At the B1WC level, AgAsSr2 (space group R-3m, #166) (constrained to the Sr2AgP lattice) shows a calculated bandgap of 0.9 eV.
At the HSEsol level, rhombohedral S2W (strained +3.6% in shear between [11-20] and [1-100]) shows a calculated bandgap of 1.6 eV. Experiment gives unstrained S2W (3R, R3m) an optical gap of 2.07 eV.
At the HISS+SOC level, Ba3La4O9 (space group R3, #146) shows a calculated bandgap of 5.0 eV.
At the SCAN level, Hg2InKSe4 (space group I222, #23) (strained +4.5% in shear between [100] and [010]) shows a calculated bandgap of 1.6 eV.